Q: What does r²SCAN+rVV10 give for C2H8CuMoN2O4 (P21/c, monoclinic)?
A: The formation energy per atom is -0.74 eV per atom.

Q: What does r2SCAN give for Pd6ScY (P4/mmm, tetragonal)?
A: The formation energy per atom is -0.87 eV per atom.

Task: estimate the r2SCAN result for CuNiLaSi2 (I-4m2, tetragonal).
Answer: minimum copper–silicon bond distance d_min 2.38 angstrom, minimum nickel–silicon bond distance d_min 2.38 angstrom and minimum lanthanum–silicon bond distance d_min 3.18 angstrom

Q: What does r2SCAN give for AlScY (Cmcm, orthorhombic)?
A: The formation energy per atom is -0.32 eV per atom.

Q: What does r2SCAN give for RhCo7 (P-6m2, hexagonal)?
A: The imaginary dielectric function ε_2 (interband only) at 0.5 eV is 45, the imaginary dielectric function ε_2 (interband only) at 0.75 eV is 28, the imaginary dielectric function ε_2 (interband only) at 1 eV is 27, the imaginary dielectric function ε_2 (interband only) at 1.25 eV is 44, the imaginary dielectric function ε_2 (interband only) at 1.5 eV is 48 and the imaginary dielectric function ε_2 (interband only) at 2 eV is 36.

Task: estimate the r²SCAN+U result for Sr3VB3O9 (R-3, rhombohedral).
Answer: calculated band gap 1.53 eV

Q: What does r2SCAN give for InHfIr2 (I4/mmm, tetragonal)?
A: The formation energy per atom is -0.76 eV per atom.

Task: estimate the r²SCAN+rVV10 result for Np2PbBr8 (C2/m, monoclinic).
Answer: atomic volume 32.0 Å3/atom

Q: What does r2SCAN give for SnIrHf6 (R-3, rhombohedral)?
A: The imaginary dielectric function ε_2 (interband only) at 3 eV is 14 and the imaginary dielectric function ε_2 (interband only) at 5 eV is 10.

Q: What does r²SCAN+U+rVV10 give for V3NaBr8 (R-3m, rhombohedral)?
A: The ρλ product along the least favorable axis is 221 ×10⁻¹⁶ Ω m² and the spin polarization P of the electric current is 100 %.

Task: estimate the r2SCAN result for Ti4ScS8 (R-3m, rhombohedral).
Answer: imaginary dielectric function ε_2 (interband only) at 0.5 eV 10, imaginary dielectric function ε_2 (interband only) at 0.75 eV 3.2, imaginary dielectric function ε_2 (interband only) at 1 eV 2.4, imaginary dielectric function ε_2 (interband only) at 1.25 eV 4.4, imaginary dielectric function ε_2 (interband only) at 1.5 eV 7.0 and imaginary dielectric function ε_2 (interband only) at 2 eV 12

Q: What does r2SCAN give for Cu4IrLa (Cmmm, orthorhombic)?
A: The stiffness coefficient c11 is 190 GPa, the stiffness coefficient c12 is 111 GPa, the stiffness coefficient c13 is 83.6 GPa, the stiffness coefficient c22 is 209 GPa, the stiffness coefficient c23 is 100 GPa and the stiffness coefficient c33 is 250 GPa.

Q: What does r2SCAN give for CaYNi2 (Amm2)?
A: The modulus of elasticity in shear is 26.4 GPa, the Young modulus is 68.4 GPa, the Poisson ratio (ν) is 0.30, the mass per unit volume is 4.91 g cm⁻³, the bulk modulus −V(∂P/∂V) is 55.0 GPa and the universal anisotropy index (5G_V/G_R + K_V/K_R − 6) is 0.56.

Q: What does r²SCAN + spin-orbit coupling give for MnFrAs (P4/nmm, tetragonal)?
A: The magnetocrystalline anisotropy energy per unit volume is 0.56 MJ/m³ and the magneto-crystalline anisotropy energy E_MCA is 0.31 meV per magnetic atom.

Task: estimate the r2SCAN result for lithium orthoniobate (C2/m, monoclinic).
Answer: K/G 2.35, longitudinal speed of sound 6.30 km/s, v_t 3.28 km/s, mean sound speed 3.67 km/s, T_Debye 520 K and lower limit of lattice thermal conductivity 1.6 W/(m K)

Task: estimate the r2SCAN result for Y2Zn5Al3 (P-4m2).
Answer: unscreened intraband plasma energy 5.04 eV, unscreened plasma energy (minimum over polarisation directions) 4.78 eV, energy of the lowest plasmon mode 13.53 eV, plasmonic quality factor −ε_1/ε_2 at 633 nm 0.03, solar absorptance at zero transmittance 38 % and visible light transmittance of a 10 nm film 19 %